DFT results

Within HSE06, ordered Mg0.25Cd0.5Zn0.25Te (space group R3m, No. 160) is found to have a calculated band gap E_g of 1.78 eV.
zinc-blende BP (under biaxial strain of -3.6% in the (111) plane) was studied in HSE06, where its calculated band gap E_g equals 1.68 eV. In the lab, unstrained BP (F-43m) shows a band gap of 2.0 eV (298 K).
Within HSE06, LiNbO3-type TiZnO3 (space group R3c, No. 161) (under biaxial strain of +1.5% in the (0001) plane) is found to have a calculated band gap E_g of 4.55 eV. When unstrained TiZnO3 (R-3) is measured, the band gap is 3.1 eV.
Within SCAN0, BaBi2O6 (space group P-31m) is found to have a calculated band gap E_g of 3.69 eV. When it is measured, the band gap is 1.93 eV (PbSb2O6 type).
Within GGA-PBEsol, CrY2N (space group R-3m, No. 166) (under biaxial strain of +3% in the (0001) plane) is found to have a calculated band gap E_g of 0.00 eV.
Within LDA, 1T-SnSe2 (space group P-3m1) (+4.5% uniaxial strain along [11-20]) (remark: doubtful: the gap is so narrow that the bands may be crossed or inverted) is found to have a calculated band gap E_g of 0.10 eV. Experiment gives unstrained SnSe2 (P-3m1) a band gap of 1.0 eV.
HfSnO3 (space group R3m, No. 160) was studied in HSE12, where its calculated band gap E_g equals 4.04 eV.
Mg5CaAs4 (space group P-3m1, No. 164) (under biaxial strain of -4.5% in the (10-10) plane) was studied in r2SCAN+rVV10, where its calculated band gap E_g equals 1.06 eV.
Within optB88-vdW, ScY3C2Te2 (space group P3m1, No. 156) is found to have a calculated band gap E_g of 0.00 eV.
Sn3Pb3S4Se2 (space group P3m1, No. 156) was studied in LAK (remark: doubtful: it relaxed to a cell whose proportions differ from the given one's by over 8%), where its calculated band gap E_g equals 0.98 eV.
Rh9Ta2Zr (space group P-3m1, No. 164) was studied in HSE03, where its calculated band gap E_g equals 0.00 eV.
Within GGA-PBEsol, ordered BaLaAs0.5P0.5 (space group Imma, No. 74) is found to have a calculated band gap E_g of 0.00 eV.